Calculated properties

| compound | symmetry | system | theory | atomic volume [Å3/atom] |
|---|---|---|---|---|
| ScInAlN3 | P3m1 | +1% biaxial strain in the (0001) plane | PBEsol | 10.9 |